Calculated properties

Within r2SCAN, BiWSbO6 (space group C2) is found to have a formation energy from the elements of -1.82 eV per atom. Within r2SCAN, monoclinic Tl2PbZrS4 (space group C2/c, monoclinic) is found to have a formation energy from the elements of -1.06 eV per atom. triclinic InGa7O12 (space group P-1, triclinic) was studied in HSE06, where its formation energy from the elements equals -1.91 eV per atom. Ba24W6AsBrO48 (space group Fm-3m) (no spin) was studied in HSE06, where its formation energy from the elements equals -2.44 eV per atom.